Mo3Rh5 (space group Amm2); r2SCAN meta-GGA; DOS within ~0.4 eV of E_F 0.757 states/eV per atom
Ag2In2GeO6 (space group C2/m), neutral missing O atom (v_{O}) (4-fold site), 33-atom cell, from the pure elements; r2SCAN meta-GGA; ΔE_f 3.65 eV
RbAgO2 (space group Cmcm), (100) facet, 7.0 Å film; DFT-LDA; electron affinity (EA) 3.82 eV
Sr3GeN3 (space group R-3), Sn substituting for Ge, 1 in 6; HSE06 hybrid DFT; substitution energy 0.90 eV
gadolinium molybdate (space group P-42_1m), Ta substitutional on Mo (Ta_{Mo}) (site 1 of 2), 1 in 6; r2SCAN meta-GGA; substitution energy 0.49 eV
ScInS3 (space group Cmc2_1); HSE06+D3; atomic volume 23.7 A^3/atom
LaAlSi2 (space group P-3m1), (11-20) surface, 4.2 Å film; DFT (PBEsol); E_surf 1.13 J/m²
Cs2Ti2TeSe3 (space group P1); HSE06 hybrid DFT; G_H 5.80 GPa; VRH Young's modulus 15.07 GPa; largest atomic spin magnetic moment 0.909 Bohr magnetons; ΔE_mix vs. C2/c CsTiTe2 and C2/c CsTiSe2 2.169 meV atom⁻¹; ν_VRH 0.299; aggregate compressional wave velocity V_P 2.272 km/s
Mg2Au9 (space group C2/m), (001) facet, 18.7 Å film; r2SCAN meta-GGA; work function Φ 4.83 eV
NiAu5Cu6 (space group Cmmm), (010) facet, 11.7 Å film; DFT (PBEsol) (remark: doubtful); DOS within ~0.2 eV of E_F 0.290 states/eV per atom
Ni3Sb (space group I4/mmm), (100) facet, 5.5 Å film; HISS; work function Φ 4.68 eV
TiPt4S10 (space group P-3m1), neutral missing S atom (v_{S}) (site 4 of 5), 45-atom cell, from the pure elements; PET-OMat-S+D3(BJ) (machine-learned potential); ΔE_f 2.04 eV
BaIn4Sb2 (space group C2/m); PET-MAD-S 1.6 (machine-learned potential); atomic volume 31.2 A^3/atom
Hf3Ti3Ge2Si (space group P-62m), (10-10) facet, 18.1 Å film; DFT (PBEsol); computed E_g 0.00 eV
aluminium oxide (space group C2/c), (010) facet, 5.7 Å film; TASK; VBM depth below vacuum 7.26 eV
Mg4Ir2GeSi (space group P-6m2), Ga substitutional on Ge (Ga_{Ge}), 1 in 4; DFT (PBEsol); DOS within ~0.4 eV of E_F 0.324 states/eV per atom
Ag3InTiSe4 (space group P-43m); rMS-RPBEl; average electron effective mass 1.28 m0
ZrCo4Pd (space group F-43m), Mn substitutional on Co (Mn_{Co}), 1 in 16; HSE06 hybrid DFT; DOS within ~0.4 eV of E_F 0.356 states/eV per atom; spin polarisation near the Fermi level 7.09 %; total magnetic moment per cell 31.86 Bohr magnetons; largest atomic spin magnetic moment 3.881 Bohr magnetons
pseudobrookite-type aluminium titanate, Fe substitutional on Al (Fe_{Al}), 1 in 12; PBEsol+DMFT; largest screened d-shell local moment in the paramagnetic phase 4.671 Bohr magnetons; highest instantaneous on-site magnetic moment of the d electrons 4.702 Bohr magnetons
TaCoNi (space group I4mm); DFT (PBEsol); bulk elastic modulus 235 GPa
In6P3AsSb2 (space group Pm), Si substitutional on P (Si_{P}) (site 2 of 3), 1 in 6; SevenNet-0 (machine-learned potential); substitution energy 0.89 eV
RhNi4CuAl6 (space group Amm2), neutral Ni-on-Al antisite (next to 6 Al, 6 Ni and 2 Rh), 24-atom cell, from the pure elements; r2SCAN meta-GGA; ΔE_f 1.40 eV
HfV3Ga2N2 (space group P3m1), neutral vanadium on the Hf site, 32-atom cell, from the pure elements; rVV10 (remark: doubtful: it includes the strain energy of another functional's geometry); ΔE_f 0.13 eV
Ti3CN2 (space group P4/nmm), (100) surface, 6.0 Å film; DFT (PBEsol); DOS within ~0.2 eV of E_F 0.473 states/eV per atom